Simulation summary

Within DFT (PBEsol), BeCdS₄Zn₂ (P3m1, trigonal) (remark: without LO-TO splitting) is found to have a highest zone-center phonon of 584 cm⁻¹.